LAK gives TiCoNi2Al4 in P4/mmm (remark: doubtful: it includes the strain energy of another functional's geometry) an energy of formation of -0.42 eV/atom. PBEsol+D3(BJ) predicts that B6As5Sb in Pm has a hole mass (harmonic mean over directions) of 0.243 m_e. MACE-MPA-0 (machine-learned potential) gives AgCu2VSe4 in P-42m (remark: without LO-TO splitting) a top optical phonon of 303 cm-1. SevenNet-0 (machine-learned potential) gives Cr3In in Pm-3n (remark: doubtful: the cell is unstable against strain in DFT) a shear modulus (Hill average) of 36.42 GPa, a Young's modulus (Hill average) of 102.5 GPa, an elastic constant C11 of 244.0 GPa, an elastic constant C12 of 152.6 GPa, an elastic constant C44 of 31.27 GPa and a Poisson's ratio (Hill average) of 0.407. r²SCAN gives InGa6N7 in R3 a hole mass (harmonic mean over directions) of 0.344 m_e. r²SCAN predicts that ZnAlAsSe in R3m has an elastic constant C13 of 36.81 GPa, an elastic constant C33 of 137.6 GPa, an elastic constant C44 of 32.90 GPa, a Poisson's ratio (Hill average) of 0.272, a longitudinal speed of sound in a polycrystal of 5.170 km/s and a transverse speed of sound in a polycrystal of 2.892 km/s. PBEsol+DMFT predicts that MnMoPtNi in Pmmm (on the lattice of VMoPtNi) has a calculated band gap of 0.00 eV. PBEsol predicts that GeZrO3 in R3m (remark: doubtful: two programs disagree under PBEsol) has a mean electron mass of 0.83 m_e. r²SCAN gives B2 HfRu in Pm-3m (-1.5% uniaxial strain along [111]) (remark: without LO-TO splitting) a top optical phonon of 180 cm-1. r²SCAN predicts that W2Co3Ag3 in Amm2 has a density of states within about 0.2 eV of the Fermi level of 0.965 states/eV per atom. LDA gives ScHfAu4Si2 in Amm2 (-2.4% biaxial strain in the (001) plane) a density of states within about 0.2 eV of the Fermi level of 0.291 states/eV per atom. r²SCAN predicts that LiSb3O4Br2 in Amm2 (-1% biaxial strain parallel to (100)) has a calculated smallest direct gap of 3.027 eV.